Simulation summary

amorphous SiO2 with a surface OH density of 4.1 nm⁻², etch step (*O)SiF3 + H2S(g) → *OH + SiF3(SH)(g) (H2S breaking the last Si-O back bond; once the site has reacted with 2 HF), scission of the 1.60 Å bond at the Si with starting bonds Si-F 1.56, 1.57, 1.57 Å and Si-O 1.60 Å, in-plane cell area 1.45 nm² | transition-state theory on r²SCAN+rVV10 (remark: this method missed its lab check on barriers; one patch of a glass that a learned potential made; one site of one small amorphous model; the surface is metastable, as it has a lower form) | log10 of the rate of crossing the barrier in s⁻¹ (from the gas at 1 Torr, per free site, 25 °C) -16.5 | log10 of the rate of crossing the barrier in s⁻¹ (from the gas at 1 Torr, per free site, 250 °C) -8.7 | log10 of the rate of crossing the barrier in s⁻¹ (from the gas at 1 Torr, per free site, 600 °C) -4.3 | log10 of the rate constant of crossing the barrier in s⁻¹ (from the adsorbed state, 25 °C) -13.1 | log10 of the rate constant of crossing the barrier in s⁻¹ (from the adsorbed state, 250 °C) -2.6 | log10 of the rate constant of crossing the barrier in s⁻¹ (from the adsorbed state, 600 °C) 2.9
RuCp2 adsorbed on Ru(10-15) precovered with 1.8 (Cp) per nm², 1.69 nm² cell | optB88-vdW//rev-vdW-DF2 (remark: the same calculation in rev-vdW-DF2 missed its lab check on clean surfaces; an adsorbed state may be short-lived; it binds differently on the clean surface) | change in adsorption energy from the clean surface (positive if weaker) 1.28 eV